Relaxed structures from a DFT study of an adatom of Ta on free-standing monolayer 2H-MoS2

They can include metastable forms and reference structures, such as a clean host or a free molecule. Learned potentials proposed many of the starting structures, and made any amorphous part.

A slab (Mo36S72Ta, net moment 1 μB), relaxed in HSE06:
109
Lattice="18.902 0 0 -9.451 16.3696 0 0 0 19" pbc="T T F"
S -0.001 2.018 7.6
S 6.311 1.85 7.707
S 9.452 1.853 7.69
S 12.592 1.85 7.707
S 7.885 4.6 7.743
S 11.018 4.6 7.743
S -1.581 9.97 7.736
S 1.581 9.97 7.736
S -3.145 12.698 7.729
S 0 12.693 7.693
S 3.145 12.697 7.728
S -1.557 15.444 7.669
S 1.559 15.444 7.668
S 3.187 1.779 7.77
S 15.717 1.779 7.769
S -1.598 4.551 7.752
S 1.598 4.551 7.751
S 4.739 4.567 7.755
S 14.164 4.567 7.756
S 0 7.25 7.75
S -3.165 7.27 7.763
S 3.165 7.27 7.762
S 6.329 7.319 7.794
S 9.451 7.341 7.812
S 12.574 7.319 7.795
S -4.746 9.997 7.79
S 4.746 9.997 7.79
S -7.702 15.348 7.793
S 7.709 15.348 7.795
S -4.691 15.444 7.768
S 4.694 15.444 7.767
S 7.93 10.079 7.885
S 10.973 10.078 7.885
S -6.3 12.722 7.853
S 6.299 12.72 7.851
S 9.452 12.855 8.049
Mo 0.006 0.031 8.866
Mo 6.372 0.009 9.238
Mo 9.452 0.003 9.215
Mo 12.532 0.009 9.238
Mo -1.552 13.626 9.241
Mo 1.553 13.626 9.241
Mo 1.609 2.712 9.27
Mo 4.752 2.736 9.289
Mo 14.152 2.736 9.29
Mo 17.293 2.712 9.271
Mo 7.888 2.751 9.256
Mo 11.015 2.751 9.256
Mo 0 5.434 9.297
Mo 3.159 5.455 9.308
Mo 6.312 5.475 9.31
Mo 9.452 5.484 9.314
Mo 12.59 5.474 9.31
Mo 15.744 5.455 9.308
Mo -4.719 8.178 9.331
Mo -1.572 8.164 9.299
Mo 1.573 8.164 9.299
Mo 4.72 8.178 9.331
Mo -3.127 10.895 9.3
Mo 0 10.89 9.268
Mo 3.127 10.894 9.3
Mo -4.649 13.613 9.329
Mo 4.65 13.613 9.328
Mo 7.881 8.216 9.381
Mo 11.021 8.216 9.381
Mo -6.274 10.902 9.387
Mo 6.274 10.902 9.387
Mo -6.198 16.352 9.381
Mo 6.2 16.353 9.38
Mo 9.452 10.979 9.491
Mo -7.7 13.672 9.543
Mo 7.697 13.667 9.541
S 0.001 1.606 10.698
S 6.345 1.822 10.807
S 9.452 1.814 10.785
S 12.558 1.821 10.807
S -1.578 4.513 10.836
S 1.578 4.513 10.836
S 4.742 4.546 10.848
S 7.883 4.541 10.841
S 11.019 4.541 10.841
S 14.161 4.546 10.849
S 0 7.249 10.847
S -1.551 9.986 10.838
S 1.552 9.986 10.838
S -3.062 12.715 10.842
S 0 12.722 10.798
S 3.062 12.714 10.842
S -4.525 15.469 10.834
S -1.525 15.457 10.779
S 1.527 15.457 10.779
S 4.528 15.469 10.834
S 3.19 1.845 10.852
S 15.714 1.844 10.852
S -3.135 7.26 10.864
S 3.135 7.26 10.863
S 6.289 7.269 10.887
S 9.451 7.269 10.908
S 12.613 7.269 10.887
S -4.667 9.978 10.887
S 4.667 9.977 10.887
S 7.848 10.011 10.967
S 11.055 10.011 10.968
S -6.123 12.657 10.965
S 6.122 12.656 10.966
S 9.449 12.891 11.091
Ta 9.454 15.516 11.091
S -7.169 15.268 11.4
S 7.175 15.268 11.394

A slab (Mo36S72Ta, charge +1), relaxed in r2SCAN+rVV10:
109
Lattice="19.0338 0 0 -9.5169 16.4837 0 0 0 19" pbc="T T F"
S 0.001 2.003 7.581
S -1.572 15.555 7.644
S 1.572 15.555 7.644
S 3.204 1.793 7.74
S 15.83 1.793 7.739
S 6.353 1.86 7.68
S 9.517 1.863 7.663
S 12.68 1.861 7.679
S -1.608 4.578 7.725
S 1.608 4.578 7.726
S 4.77 4.593 7.726
S 7.938 4.624 7.711
S 11.096 4.624 7.71
S 14.264 4.593 7.725
S -3.187 7.319 7.731
S 0 7.301 7.721
S 3.187 7.319 7.732
S -1.593 10.045 7.706
S 1.593 10.044 7.706
S -4.78 10.069 7.749
S 4.78 10.069 7.749
S -3.174 12.794 7.697
S 0 12.789 7.667
S 3.174 12.794 7.697
S -7.775 15.467 7.734
S 7.775 15.467 7.734
S -4.735 15.562 7.735
S 4.735 15.562 7.734
S 6.37 7.361 7.756
S 9.517 7.379 7.77
S 12.664 7.361 7.756
S 7.982 10.132 7.831
S 11.052 10.132 7.831
S -6.358 12.818 7.807
S 6.358 12.818 7.806
S 9.517 12.903 7.963
Mo 0 0.003 8.854
Mo 6.407 0.011 9.221
Mo 9.517 0.004 9.2
Mo 12.627 0.011 9.22
Mo 7.942 2.767 9.238
Mo 11.092 2.767 9.237
Mo 0 10.971 9.247
Mo -1.57 13.726 9.223
Mo 1.57 13.726 9.223
Mo 1.622 2.728 9.258
Mo 17.412 2.728 9.257
Mo 4.783 2.75 9.271
Mo 14.251 2.75 9.27
Mo 0 5.471 9.278
Mo 3.181 5.491 9.288
Mo 6.356 5.508 9.286
Mo 9.517 5.517 9.288
Mo 12.678 5.508 9.285
Mo 15.853 5.491 9.287
Mo -4.757 8.237 9.303
Mo -1.585 8.224 9.276
Mo 1.585 8.224 9.276
Mo 4.758 8.237 9.303
Mo 7.937 8.266 9.346
Mo 11.097 8.266 9.346
Mo -6.332 10.979 9.344
Mo -3.157 10.976 9.273
Mo 3.158 10.976 9.273
Mo 6.332 10.979 9.344
Mo -4.703 13.72 9.296
Mo 4.703 13.719 9.296
Mo 9.517 11.043 9.446
Mo -6.27 16.462 9.354
Mo 6.27 16.462 9.354
Mo -7.822 13.785 9.471
Mo 7.822 13.785 9.47
S 0 1.642 10.704
S 6.387 1.834 10.8
S 9.517 1.827 10.777
S 12.647 1.834 10.799
S 3.211 1.851 10.839
S 15.823 1.851 10.838
S -1.59 4.548 10.827
S 1.59 4.548 10.827
S 4.775 4.577 10.836
S 7.938 4.573 10.827
S 11.096 4.573 10.827
S 14.259 4.577 10.836
S -3.162 7.315 10.847
S 0 7.304 10.833
S 3.163 7.315 10.847
S -1.568 10.061 10.822
S 1.569 10.061 10.822
S -3.106 12.809 10.824
S 0 12.815 10.786
S 3.106 12.809 10.824
S -4.578 15.577 10.819
S -1.542 15.566 10.772
S 1.542 15.566 10.771
S 4.578 15.577 10.818
S 6.336 7.319 10.867
S 9.517 7.318 10.885
S 12.698 7.319 10.867
S -4.714 10.056 10.863
S 4.715 10.056 10.863
S 7.907 10.077 10.936
S 11.127 10.077 10.936
S -6.221 12.762 10.911
S 6.221 12.762 10.91
S 9.517 12.969 11.059
Ta 9.517 15.686 11.116
S -7.253 15.375 11.419
S 7.252 15.374 11.418

A slab (Mo36S72Ta, charge +1), relaxed in rev-vdW-DF2:
109
Lattice="19.0201 0 0 -9.5101 16.4719 0 0 0 19" pbc="T T F"
S 9.51 1.862 7.641
S 0 2 7.567
S -1.572 15.543 7.623
S 1.572 15.543 7.623
S 3.197 1.789 7.723
S 15.823 1.789 7.723
S 6.346 1.86 7.658
S 12.674 1.86 7.658
S -1.605 4.574 7.711
S 1.605 4.574 7.711
S 4.765 4.589 7.708
S 7.932 4.622 7.691
S 11.088 4.622 7.691
S 14.255 4.589 7.708
S -3.185 7.315 7.717
S 0 7.298 7.706
S 3.185 7.315 7.717
S 6.366 7.358 7.74
S 12.655 7.358 7.74
S -1.592 10.038 7.691
S 1.592 10.038 7.691
S -4.778 10.064 7.736
S 4.778 10.064 7.736
S -3.174 12.785 7.681
S 0 12.779 7.65
S 3.174 12.785 7.681
S -7.774 15.455 7.713
S -4.736 15.55 7.717
S 4.736 15.55 7.717
S 7.774 15.455 7.713
S 9.51 7.376 7.754
S 7.977 10.128 7.818
S 11.043 10.128 7.818
S -6.358 12.812 7.794
S 6.358 12.812 7.794
S 9.51 12.898 7.952
Mo 0 0.005 8.864
Mo 6.403 0.013 9.21
Mo 9.51 0.005 9.189
Mo 12.618 0.013 9.21
Mo 7.935 2.765 9.228
Mo 11.085 2.765 9.228
Mo 0 10.964 9.243
Mo -1.57 13.718 9.216
Mo 1.57 13.718 9.216
Mo 1.617 2.724 9.255
Mo 4.778 2.747 9.264
Mo 14.242 2.747 9.264
Mo 17.404 2.724 9.255
Mo 0 5.468 9.275
Mo 3.178 5.486 9.284
Mo 6.351 5.504 9.28
Mo 9.51 5.513 9.281
Mo 12.669 5.504 9.28
Mo 15.842 5.486 9.284
Mo -4.755 8.232 9.3
Mo -1.584 8.219 9.273
Mo 1.584 8.219 9.273
Mo 4.755 8.232 9.3
Mo 7.931 8.26 9.343
Mo 11.089 8.26 9.343
Mo -6.328 10.973 9.343
Mo -3.156 10.97 9.271
Mo 3.156 10.97 9.271
Mo 6.328 10.973 9.343
Mo -4.701 13.712 9.293
Mo 4.701 13.712 9.293
Mo -6.273 16.446 9.349
Mo 6.273 16.446 9.349
Mo 9.51 11.035 9.446
Mo -7.818 13.781 9.472
Mo 7.818 13.781 9.472
S 0 1.644 10.718
S 3.207 1.849 10.846
S 6.383 1.832 10.803
S 9.51 1.825 10.779
S 12.637 1.832 10.803
S 15.814 1.849 10.846
S -1.589 4.545 10.835
S 1.589 4.545 10.835
S 4.772 4.572 10.842
S 7.933 4.567 10.832
S 11.088 4.567 10.832
S 14.248 4.572 10.842
S 0 7.3 10.842
S -1.567 10.056 10.831
S 1.567 10.056 10.831
S -3.103 12.803 10.832
S 0 12.808 10.792
S 3.103 12.803 10.832
S -4.571 15.569 10.823
S -1.54 15.557 10.775
S 1.54 15.557 10.775
S 4.571 15.569 10.823
S -3.16 7.309 10.855
S 3.16 7.309 10.855
S 6.331 7.312 10.875
S 9.51 7.31 10.893
S 12.689 7.312 10.875
S -4.711 10.05 10.874
S 4.711 10.05 10.874
S 7.9 10.068 10.947
S 11.12 10.068 10.947
S -6.216 12.757 10.924
S 6.216 12.756 10.924
S 9.51 12.956 11.073
Ta 9.51 15.651 11.13
S -7.231 15.367 11.433
S 7.231 15.367 11.433

A slab (Mo36S72Ta, net moment 1 μB), relaxed in rev-vdW-DF2:
109
Lattice="19.0201 0 0 -9.5101 16.4719 0 0 0 19" pbc="T T F"
S 0 2.028 7.575
S -1.569 15.541 7.647
S 1.569 15.541 7.647
S 3.202 1.788 7.748
S 15.819 1.788 7.748
S 6.348 1.862 7.686
S 9.51 1.865 7.67
S 12.672 1.862 7.686
S -1.608 4.58 7.733
S 1.608 4.58 7.733
S 4.767 4.594 7.736
S 7.933 4.628 7.722
S 11.087 4.628 7.722
S 14.254 4.594 7.736
S -3.184 7.316 7.744
S 0 7.297 7.731
S 3.185 7.316 7.744
S -1.591 10.034 7.716
S 1.591 10.034 7.716
S -3.167 12.779 7.707
S 0 12.773 7.672
S 3.167 12.779 7.707
S -4.725 15.541 7.745
S 4.726 15.541 7.745
S 6.367 7.364 7.773
S 9.51 7.385 7.79
S 12.653 7.364 7.773
S -4.775 10.061 7.769
S 4.775 10.061 7.768
S -6.343 12.804 7.826
S 6.343 12.803 7.826
S -7.763 15.45 7.764
S 7.763 15.45 7.764
S 7.977 10.141 7.859
S 11.043 10.141 7.859
S 9.51 12.938 8.023
Mo 0 0.036 8.869
Mo 6.409 0.01 9.235
Mo 9.51 0.004 9.214
Mo 12.611 0.01 9.235
Mo -1.563 13.713 9.24
Mo 1.563 13.713 9.24
Mo 1.613 2.725 9.27
Mo 17.408 2.725 9.27
Mo 4.778 2.751 9.29
Mo 7.936 2.768 9.256
Mo 11.085 2.768 9.256
Mo 14.242 2.751 9.29
Mo 0 5.469 9.298
Mo 3.178 5.489 9.309
Mo 6.351 5.508 9.31
Mo 9.51 5.518 9.313
Mo 12.669 5.508 9.31
Mo 15.842 5.489 9.309
Mo -4.75 8.231 9.331
Mo -1.583 8.217 9.3
Mo 1.583 8.217 9.3
Mo 4.75 8.231 9.331
Mo -3.148 10.965 9.299
Mo 0 10.96 9.268
Mo 3.148 10.965 9.299
Mo -4.684 13.7 9.326
Mo 4.684 13.7 9.326
Mo 7.93 8.268 9.378
Mo 11.09 8.268 9.378
Mo -6.315 10.973 9.382
Mo 6.315 10.973 9.382
Mo -6.249 16.451 9.378
Mo 6.25 16.451 9.377
Mo 9.51 11.051 9.484
Mo -7.75 13.765 9.538
Mo 7.75 13.765 9.538
S 0 1.618 10.728
S 6.381 1.832 10.827
S 9.51 1.825 10.804
S 12.639 1.832 10.827
S 0 12.803 10.818
S -1.536 15.554 10.798
S 1.537 15.554 10.798
S 3.204 1.851 10.873
S 15.816 1.851 10.873
S -1.587 4.539 10.856
S 1.587 4.539 10.856
S 4.77 4.573 10.869
S 7.932 4.569 10.861
S 11.088 4.569 10.861
S 14.25 4.573 10.869
S -3.156 7.307 10.884
S 0 7.296 10.868
S 3.156 7.307 10.884
S 6.329 7.315 10.906
S 9.51 7.316 10.926
S 12.691 7.315 10.906
S -4.699 10.043 10.906
S 4.699 10.043 10.906
S -1.562 10.051 10.859
S 1.562 10.051 10.859
S -3.085 12.797 10.861
S 3.085 12.797 10.861
S -4.558 15.567 10.851
S 4.558 15.567 10.851
S 7.899 10.077 10.982
S 11.121 10.077 10.982
S -6.169 12.74 10.983
S 6.169 12.74 10.983
S 9.51 12.975 11.104
Ta 9.51 15.607 11.105
S -7.219 15.367 11.425
S 7.22 15.367 11.424

A slab (Mo36S72Ta, charge -1), relaxed in r2SCAN+rVV10:
109
Lattice="19.0338 0 0 -9.5169 16.4837 0 0 0 19" pbc="T T F"
S -0.004 2.084 7.582
S 6.357 1.86 7.74
S 9.518 1.866 7.726
S 12.678 1.86 7.741
S 0 12.778 7.728
S -1.566 15.548 7.704
S 1.569 15.548 7.704
S 3.213 1.787 7.787
S 15.822 1.786 7.789
S -1.616 4.602 7.768
S 1.614 4.603 7.765
S 4.775 4.602 7.784
S 7.941 4.634 7.78
S 11.094 4.634 7.78
S 14.259 4.601 7.786
S -3.189 7.327 7.795
S -0.001 7.311 7.777
S 3.188 7.327 7.794
S 6.374 7.375 7.833
S 12.66 7.375 7.833
S -1.591 10.04 7.771
S 1.59 10.04 7.77
S -4.775 10.066 7.831
S 4.775 10.066 7.831
S -3.161 12.781 7.766
S 3.162 12.781 7.767
S -7.747 15.446 7.824
S 7.764 15.446 7.836
S -4.713 15.541 7.799
S 4.719 15.541 7.801
S 9.517 7.398 7.855
S 7.981 10.158 7.931
S 11.052 10.157 7.93
S -6.327 12.798 7.883
S 6.327 12.798 7.884
S 9.517 12.973 8.113
Mo 0.016 0.087 8.825
Mo 6.419 0.006 9.28
Mo 9.518 0.003 9.258
Mo 12.618 0.005 9.28
Mo 1.61 2.742 9.276
Mo 17.421 2.74 9.279
Mo 4.781 2.756 9.322
Mo 7.942 2.771 9.298
Mo 11.093 2.771 9.299
Mo 14.254 2.755 9.324
Mo 0 5.479 9.323
Mo 3.18 5.498 9.341
Mo 15.853 5.498 9.343
Mo -1.583 8.222 9.34
Mo 1.582 8.222 9.339
Mo -3.143 10.967 9.346
Mo 0 10.964 9.312
Mo 3.143 10.966 9.347
Mo -1.558 13.718 9.285
Mo 1.559 13.718 9.286
Mo 6.355 5.514 9.352
Mo 9.517 5.525 9.36
Mo 12.678 5.514 9.353
Mo -4.749 8.235 9.377
Mo 4.748 8.235 9.377
Mo 7.935 8.278 9.43
Mo 11.099 8.277 9.43
Mo -6.306 10.977 9.438
Mo 6.304 10.978 9.44
Mo -4.673 13.697 9.376
Mo 4.674 13.697 9.377
Mo -6.233 16.461 9.412
Mo 6.238 16.463 9.413
Mo 9.518 11.07 9.54
Mo 7.698 13.741 9.616
Mo -7.702 13.751 9.611
S 0.002 1.59 10.697
S 9.517 1.828 10.835
S -1.535 15.564 10.83
S 1.538 15.564 10.83
S 6.38 1.835 10.852
S 12.654 1.835 10.853
S 3.197 1.857 10.885
S 15.837 1.855 10.888
S -1.583 4.537 10.867
S 1.584 4.537 10.865
S 4.768 4.575 10.891
S 7.936 4.574 10.892
S 11.098 4.573 10.892
S 14.265 4.575 10.893
S -3.153 7.307 10.914
S 0 7.295 10.892
S 3.152 7.306 10.912
S 6.331 7.32 10.94
S 12.702 7.32 10.941
S -4.692 10.042 10.944
S 4.69 10.04 10.945
S -1.559 10.051 10.891
S 1.558 10.05 10.892
S -3.074 12.799 10.897
S 0 12.807 10.852
S 3.073 12.799 10.898
S -4.558 15.576 10.883
S 4.562 15.577 10.883
S 9.517 7.324 10.963
S 7.904 10.09 11.024
S 11.13 10.09 11.024
S -6.137 12.733 11.041
S 6.132 12.729 11.047
Ta 9.518 15.575 11.008
S 9.517 13.002 11.14
S -7.239 15.384 11.418
S 7.243 15.381 11.418

A slab (Mo36S72Ta, charge -1), relaxed in rev-vdW-DF2:
109
Lattice="19.0201 0 0 -9.5101 16.4719 0 0 0 19" pbc="T T F"
S -0.002 2.077 7.567
S 6.349 1.859 7.715
S 9.511 1.864 7.699
S 12.673 1.859 7.716
S -1.613 4.596 7.749
S 1.612 4.596 7.748
S -1.59 10.034 7.747
S 1.59 10.034 7.747
S -3.163 12.774 7.742
S 0 12.769 7.702
S 3.164 12.774 7.743
S -1.567 15.537 7.677
S 1.569 15.536 7.677
S 3.204 1.782 7.769
S 15.817 1.781 7.771
S 4.769 4.596 7.762
S 7.934 4.631 7.754
S 11.087 4.631 7.754
S 14.252 4.596 7.763
S -3.186 7.321 7.772
S 0 7.305 7.754
S 3.186 7.322 7.771
S 6.368 7.37 7.808
S 9.51 7.393 7.829
S 12.652 7.37 7.808
S -4.773 10.061 7.807
S 4.773 10.061 7.807
S -7.754 15.437 7.807
S 7.765 15.436 7.814
S -4.72 15.532 7.778
S 4.724 15.531 7.78
S 7.975 10.153 7.907
S 11.044 10.152 7.906
S -6.329 12.793 7.861
S 6.329 12.793 7.861
S 9.51 12.973 8.095
Mo 0.01 0.091 8.851
Mo 9.511 0.002 9.242
Mo 6.413 0.007 9.265
Mo 12.61 0.006 9.265
Mo 1.605 2.736 9.272
Mo 17.414 2.735 9.274
Mo 4.776 2.752 9.312
Mo 7.935 2.768 9.284
Mo 11.086 2.768 9.284
Mo 14.245 2.751 9.314
Mo 0 5.477 9.315
Mo 3.178 5.494 9.332
Mo 6.35 5.51 9.339
Mo 9.51 5.521 9.346
Mo 12.67 5.509 9.34
Mo 15.842 5.494 9.334
Mo -1.582 8.217 9.328
Mo 1.582 8.217 9.328
Mo -3.142 10.961 9.334
Mo 0 10.958 9.3
Mo 3.142 10.96 9.335
Mo -1.558 13.709 9.271
Mo 1.559 13.709 9.272
Mo -4.745 8.23 9.365
Mo 4.745 8.23 9.365
Mo 7.929 8.272 9.416
Mo 11.091 8.272 9.416
Mo -6.302 10.972 9.428
Mo 6.3 10.972 9.429
Mo -4.673 13.689 9.367
Mo 4.674 13.688 9.368
Mo -6.24 16.446 9.407
Mo 6.243 16.447 9.408
Mo 9.511 11.063 9.528
Mo -7.696 13.743 9.604
Mo 7.693 13.736 9.608
S 0.002 1.606 10.726
S 9.51 1.825 10.831
S 0 12.8 10.85
S -1.534 15.553 10.827
S 1.536 15.553 10.828
S 6.376 1.832 10.852
S 12.644 1.831 10.852
S 3.194 1.855 10.892
S 15.827 1.854 10.895
S -1.583 4.537 10.871
S 1.584 4.536 10.87
S 4.766 4.571 10.892
S 7.931 4.569 10.889
S 11.09 4.569 10.89
S 14.255 4.571 10.894
S -3.151 7.304 10.915
S 0 7.293 10.893
S 3.151 7.303 10.914
S 6.327 7.314 10.939
S 12.694 7.314 10.939
S -4.688 10.036 10.945
S -1.558 10.046 10.892
S 1.557 10.046 10.892
S 4.686 10.034 10.946
S -3.072 12.792 10.898
S 3.071 12.791 10.899
S -4.554 15.567 10.884
S 4.556 15.567 10.885
S 9.51 7.318 10.961
S 7.898 10.082 11.023
S 11.123 10.082 11.023
S -6.13 12.723 11.048
Ta 9.511 15.562 11.039
S 6.126 12.72 11.052
S 9.51 12.986 11.139
S -7.22 15.368 11.432
S 7.223 15.365 11.433
